Calculations on Ba5Sb2OS [P4/mmm] with DD-RSH-CAM yield a calculated band gap of 1.35 eV. Calculations on BaPdZnIn [R3m] with AM05 yield a calculated band gap of 0.00 eV. Calculations on V3N [P6322] (constrained to the W3N lattice) with HSE06 hybrid DFT yield a calculated band gap of 0.00 eV. In experiments on unstrained V3N (phase not stated), the band gap is 0 eV (metallic, no gap). Calculations on SbNTe [P21/c] (+2% isotropic strain within the (001) plane) with GW (G0W0 from r2SCAN) yield a calculated band gap of 1.58 eV.